Computed values

cubic MoCo₂Zn(111) surface (No. 225)
functional: r2SCAN
workfunction: 4.76 eV

SrCa2Cu2ZnSi3 (Cmcm), (011) surface
functional: LDA
workfunction: 3.87 eV

TaSn2 (Fddd), (011) surface
functional: r2SCAN
workfunction: 4.20 eV

monoclinic Sr₄Nb₅O₁₅(100) surface (No. 12)
functional: r2SCAN
workfunction: 2.90 eV

C11b niobium disilicide(102) surface (No. 139)
functional: r2SCAN
workfunction: 4.57 eV
experiment: NbSi2 (P6222): work function 4.2 eV

L12 Ni3Ge (Pm-3m), (110) surface
functional: r2SCAN
workfunction: 4.69 eV

orthorhombic TaNiB₂(111) surface (No. 63), spin polarization neglected
functional: PBEsol
workfunction: 4.71 eV

hexagonal AuMoN₂(112̄0) surface (No. 194)
functional: PBEsol
workfunction: 4.15 eV

hexagonal Zr₂BN(101̄3) surface (No. 194)
functional: r2SCAN
workfunction: 3.50 eV

CuIn2Sn2 (P4bm), (100) surface
functional: r2SCAN
workfunction: 4.17 eV

tetragonal Nb₄MoGe₅Sb₅(001) surface (No. 85)
functional: r2SCAN
workfunction: 4.97 eV

Ba2Nb7O10 (I4/mmm), (001) surface
functional: r2SCAN
workfunction: 1.09 eV

monoclinic LiMnS₂(101) surface (No. 12)
functional: r2SCAN
workfunction: 4.92 eV

Y4Hf6Ga2N5 (C2/m), (001) surface
functional: PBEsol
workfunction: 3.12 eV

tetragonal PdPt₃Hg₄(210) surface (No. 123)
functional: PBEsol
workfunction: 4.72 eV

tetragonal MnGe₂O₆(110) surface (No. 136)
functional: r2SCAN+U
workfunction: 7.71 eV

orthorhombic Sr₃Bi₂O(150) surface (No. 63)
functional: r2SCAN+rVV10
workfunction: 3.38 eV

cubic Sr₂Pt(111) surface (No. 225)
functional: r2SCAN+rVV10
workfunction: 2.77 eV

trigonal Mg₂Sn₅Te₈(101̄0) surface (No. 164)
functional: PBEsol
workfunction: 4.82 eV

MnRhP (P-62m), (10-10) surface
functional: r2SCAN
workfunction: 4.32 eV

NbMoN3 (Cmcm), (041) surface
functional: r2SCAN
workfunction: 5.44 eV

orthorhombic Ta₁₅C₁₃(001) surface (No. 71)
functional: r2SCAN
workfunction: 3.26 eV

orthorhombic NbGaSi(101) surface (No. 63)
functional: r2SCAN
workfunction: 4.27 eV

tetragonal TiV₄MnRu₂(112) surface (No. 123)
functional: r2SCAN
workfunction: 4.18 eV

trigonal ordered PdTe₁.₅S₀.₅(0001) surface (No. 164)
functional: r2SCAN+rVV10
workfunction: 6.14 eV

tetragonal Nb₅Ge₃(112) surface (No. 140)
functional: r2SCAN
workfunction: 3.77 eV

tetragonal Ta₃Re₄Al(314) surface (No. 139)
functional: PBEsol
workfunction: 4.41 eV

TbNiIrAs2 (P4/nmm), (100) surface, no spin
functional: r2SCAN
workfunction: 4.28 eV

orthorhombic TbRu₂P(110) surface (No. 62)
functional: r2SCAN
workfunction: 3.88 eV

CsCl-type RhIn(210) surface
functional: PBEsol
workfunction: 4.40 eV

hexagonal Ni₂In(112̄0) surface, spin polarization neglected
functional: r2SCAN
workfunction: 4.57 eV

Ti5Si2N8 (P-3m1), (0001) surface
functional: r2SCAN
workfunction: 5.09 eV